With SevenNet-l3i5 (machine-learned potential), we obtain for a neutral B interstitial in Sr3Mg2In9 [C2/m] (28-atom cell, from the pure elements) an E$_{form}$ of 2.03 eV.